We ran r2SCAN+rVV10 on LaSe<sub>4</sub>Sr<sub>2</sub>Y (space group P2/m) and found that its K<sub>0</sub> is 62 GPa.
We ran r2SCAN on CoLa<sub>4</sub>Ru (space group P2<sub>1</sub>/c) and found that its K<sub>0</sub> is 45 GPa.
We ran r2SCAN on NdCdTl (space group P63/mmc) and found that its K<sub>0</sub> is 59 GPa.
When AlCu<sub>2</sub>Hf<sub>2</sub>InPt<sub>2</sub> (space group P-4m2) is calculated with r2SCAN, the K<sub>0</sub> is 168 GPa.